DFT (r2SCAN) gives zircon-type TbAsO$_4$ a G-modulus of 59.3 GPa, a Young's modulus E of 156 GPa, a Poisson's ratio of 0.32, a density of 6.23 g/cm³, a bulk modulus −V(∂P/∂V) of 141 GPa and a Ranganathan–Ostoja-Starzewski anisotropy index of 2.4.

DFT (r2SCAN) gives Gd$_6$WO$_{12}$ (R$\bar{3}$, #148) a G-modulus of 68.2 GPa, a Young's modulus E of 178 GPa, a Poisson's ratio of 0.30, a density of 8.18 g/cm³, a bulk modulus −V(∂P/∂V) of 150 GPa and a Ranganathan–Ostoja-Starzewski anisotropy index of 0.10.

DFT (r2SCAN) gives NH$_4$Y(SO$_4$)$_2$·H$_2$O (P2$_1$/c, #14) a G-modulus of 19.1 GPa, a Young's modulus E of 49.9 GPa, a Poisson's ratio of 0.31, a density of 2.76 g/cm³, a bulk modulus −V(∂P/∂V) of 39.5 GPa and a Ranganathan–Ostoja-Starzewski anisotropy index of 1.3.

r2SCAN+rVV10 predicts that CsDyCdSe$_3$ (Cmcm, #63) has a G-modulus of 18.4 GPa, a Young's modulus E of 45.2 GPa, a Poisson's ratio of 0.23, a density of 5.77 g/cm³, a bulk modulus −V(∂P/∂V) of 26.1 GPa and a Ranganathan–Ostoja-Starzewski anisotropy index of 0.92. Experiment gives it a density of 5.755 g/cm³ (orthorhombic, 153 K, X-ray density).

DFT (r2SCAN) predicts that LaNiPdSnSb (P4/nmm, #129) has a G-modulus of 40.9 GPa, a Young's modulus E of 108 GPa, a Poisson's ratio of 0.33, a density of 8.52 g/cm³, a bulk modulus −V(∂P/∂V) of 103 GPa and a Ranganathan–Ostoja-Starzewski anisotropy index of 0.22.

DFT (r2SCAN) gives Li$_2$BaSiO$_4$ (P6$_3$cm, #185) a G-modulus of 41.5 GPa, a Young's modulus E of 106 GPa, a Poisson's ratio of 0.28, a density of 4.03 g/cm³, a bulk modulus −V(∂P/∂V) of 81.5 GPa and a Ranganathan–Ostoja-Starzewski anisotropy index of 0.11.

r2SCAN+rVV10 gives Ta$_2$NiTe$_6$ (C2/m, #12) a G-modulus of 12.2 GPa, a Young's modulus E of 32.6 GPa, a Poisson's ratio of 0.33, a density of 8.07 g/cm³, a bulk modulus −V(∂P/∂V) of 28.0 GPa and a Ranganathan–Ostoja-Starzewski anisotropy index of 12.

DFT (r2SCAN) gives Nd$_3$CuGeS$_7$ (P6$_3$, #173) a G-modulus of 36.1 GPa, a Young's modulus E of 92.3 GPa, a Poisson's ratio of 0.28, a density of 5.00 g/cm³, a bulk modulus −V(∂P/∂V) of 69.2 GPa and a Ranganathan–Ostoja-Starzewski anisotropy index of 0.19. In the lab, it shows a density of 5.123 g/cm³ (hexagonal, calculated from X-ray cell).